Simulation summary

We ran r2SCAN+SOC on Pb₈AgCuAu₂Ni₄ (C2/m, No. 12) (under 3 GPa pressure) and found that its volume is 20.4 Å³ per atom.